We ran r2SCAN-D4/SMD//B3LYP-D4 on the wet-chemical oxidation by aqueous AcOOH of the Si-C bond of Si(OH)2F-CH2SiH3, a cluster representing SiC or SiCO (3 additional explicit water molecules, 1 M etchant, stepwise oxidation, alternative to the lowest pathway found) (remark: this method missed its lab check) and found that its effective activation Gibbs energy at 25 °C (maximum rise above the lowest preceding minimum, reactants included) is 91.9 kJ/mol.